Computed values

PtPdNi2Ge4 (space group Pm, no. 6), ε_biax = +2.25% in the (001) plane, all other strains zero
functional: MACE-MPA-0 (machine-learned potential)
E_strained − E_unstrained: 13.07 meV/atom
average in-plane normal stress (+ tensile, − compressive): 5.740 GPa

CdMg4S4Te (space group R3m, no. 160), +2% (0001) biaxial strain
functional: PET-OMAD-S+D3(BJ) (machine-learned potential)
E_strained − E_unstrained: 4.917 meV/atom
average in-plane normal stress (+ tensile, − compressive): 1.626 GPa